{"formula": "(11-20)-oriented Al5P2Sb3 surface", "sg": "R3m", "case": "film thickness 8.3 Å", "xc": "HSE06", "average nearest-neighbor distance [Å]": 2.465, "height difference between the highest and lowest nuclei in the film [Å]": 7.242, "shortest interatomic distance [Å]": 2.318}
{"formula": "Ga3Al2N2P3", "sg": "I-4m2", "xc": "r2SCAN", "formation enthalpy [eV/atom]": -0.56}
{"formula": "(110)-oriented Pd8Au2Te surface", "sg": "C2/m", "case": "film thickness 11.6 Å", "xc": "PET-MAD-S 1.6 (machine-learned potential)", "specific surface energy [J m-2]": 1.47}
{"formula": "Zr3Fe2Cu", "sg": "P4/mmm", "xc": "PBEsol", "cell volume per atom [A^3/atom]": 15.8}
{"formula": "(010)-oriented Ta4W3 surface", "sg": "Cm", "case": "film thickness 8.0 Å", "xc": "HSEsol", "remark": "doubtful: it includes the strain energy of another functional's geometry", "specific surface energy [J m-2]": 3.74}
{"formula": "Zr2Ti3N5", "sg": "Immm", "case": "neutral Ti-on-Zr antisite, 50-atom cell, from the pure elements", "xc": "HSE06", "remark": "doubtful: it includes the strain energy of another functional's geometry", "formation enthalpy [eV]": 0.04}
{"formula": "Mg3HfNi8", "sg": "Cm", "xc": "BEEF-vdW", "average DOS within approximately ±0.4 eV of the Fermi level [states/eV per atom]": 0.871}
{"formula": "(001)-oriented Y2NiAl4Si2 surface", "sg": "I4/mmm", "case": "film thickness 9.5 Å", "xc": "r2SCAN", "work function Φ [eV]": 2.60}